Computed values

Crystal	Case	Method	Remark	Result
amorphous In-Zn-O with In:Zn = 1:3	Zn atom (bonded to 3 O at 1.86 to 1.98 Å), pristine structure from quench run 7	r²SCAN with semicore states	such values missed their lab check; a learned potential made the glass	zinc-67 quadrupolar coupling C_Q 46.5 MHz
amorphous In-Zn-O with In:Zn = 1:5	Zn atom (bonded to 4 O; 3.76 Å from the defect) at an O vacancy (charge 0; the missing O was bonded to 1 In and 3 Zn; nearest metals Zn at 1.7 Å, Zn at 1.9 Å, Zn at 2.0 Å, In at 2.6 Å and Zn at 3.1 Å)	LAK on r²SCAN geometries	such values missed their lab check; a learned potential made the glass; it may ionize in a larger cell	zinc-67 quadrupolar coupling C_Q 14.8 MHz
amorphous Ga-Zn-O with Ga:Zn = 1:5	Zn atom (bonded to 4 O; 3.09 Å from the defect) at interstitial H (charge -1; as a hydroxyl; nearest metals Zn at 2.3 Å, Zn at 2.4 Å, Zn at 2.6 Å, Ga at 2.6 Å and Zn at 2.6 Å)	DFT-r2SCAN	such values missed their lab check; a learned potential made the glass; metals trap two of the electrons, and in HSE06 such forms are almost never as stable as charge +1; includes a lasting rearrangement of the glass; the sign means little, as η is near 1	zinc-67 quadrupolar coupling C_Q 12.9 MHz; electric field gradient asymmetry parameter 0.96
amorphous In-Zn-O with In:Zn = 1:2	Zn atom (bonded to 4 O; to 5 O without the defect; 2.43 Å from the defect) at an O vacancy holding two H (charge 0; as two H on metals; the missing O was bonded to 2 In and 2 Zn; nearest metals In at 2.1 Å, Zn at 2.2 Å, Zn at 2.4 Å, In at 2.8 Å and Zn at 3.0 Å)	DFT-r2SCAN	such values missed their lab check; a learned potential made the glass; includes a lasting rearrangement of the glass	zinc-67 quadrupolar coupling C_Q 32.9 MHz; electric field gradient asymmetry parameter 0.38
amorphous Ga-Zn-O with Ga:Zn = 1:2	Zn atom (bonded to 4 O; 3.26 Å from the defect) at interstitial H (charge -1; as H on metal; nearest metals Zn at 1.7 Å, Zn at 1.8 Å, Zn at 1.9 Å, Zn at 2.6 Å and Zn at 3.3 Å)	LAK on r²SCAN geometries	such values missed their lab check; a learned potential made the glass; usually not the lowest form at this charge	zinc-67 quadrupolar coupling C_Q 20.9 MHz
amorphous InGaZnO_x (In/Ga/Zn molar ratio 2/1/3)	Zn atom (bonded to 4 O at 1.95 to 2.04 Å), pristine structure from quench run 4	r²SCAN with semicore states	such values missed their lab check; a learned potential made the glass	zinc-67 quadrupolar coupling C_Q -13.0 MHz
amorphous Ga-Zn-O with Ga:Zn = 1:1	Zn atom (bonded to 4 O; 3.93 Å from the defect) at an O vacancy (charge 0; the missing O was bonded to 1 Ga and 2 Zn; nearest metals Ga at 1.4 Å, Zn at 1.5 Å, Zn at 1.8 Å, Ga at 3.3 Å and Ga at 3.4 Å)	HSE06 on r²SCAN geometries	such values missed their lab check; a learned potential made the glass; the sign means little, as η is near 1	zinc-67 quadrupolar coupling C_Q -8.1 MHz
amorphous In-Ga-Zn oxide (In:Ga:Zn = 1:1:4)	Zn atom (with a share of the trapped electrons; neighbours O at 1.94, 1.96 and 2.13 Å; nearest metal Zn at 2.53 Å; 1.61 Å from the defect) at an O vacancy (charge 0; the missing O was bonded to 1 In and 2 Zn; nearest metals Zn at 1.6 Å, Zn at 1.7 Å, In at 1.8 Å, Zn at 2.8 Å and In at 3.0 Å)	HSE06 on r²SCAN geometries	such values missed their lab check; a learned potential made the glass	zinc-67 quadrupolar coupling C_Q 14.9 MHz; electric field gradient asymmetry parameter 0.44
amorphous Ga-Zn-O with Ga:Zn = 2:1	Zn atom (bonded to 4 O; 3.51 Å from the defect) at an O vacancy holding two H (charge +2; as one H on metal and a hydroxyl; the missing O was bonded to 2 Ga and 2 Zn; nearest metals Ga at 1.7 Å, Ga at 2.3 Å, Zn at 2.4 Å, Zn at 2.5 Å and Ga at 3.5 Å)	LAK on r²SCAN geometries	such values missed their lab check; a learned potential made the glass	zinc-67 quadrupolar coupling C_Q -12.2 MHz
amorphous In-Zn-O with In:Zn = 2:1	Zn atom (neighbours O at 1.92, 1.95, 1.97 and 2.13 Å; nearest metal Zn at 2.69 Å; 2.83 Å from the defect) at interstitial H (charge +1; as a hydroxyl; nearest metals In at 2.7 Å, In at 2.8 Å, Zn at 2.8 Å, In at 2.9 Å and In at 3.1 Å)	DFT-r2SCAN	such values missed their lab check; a learned potential made the glass	zinc-67 quadrupolar coupling C_Q 35.2 MHz; electric field gradient asymmetry parameter 0.48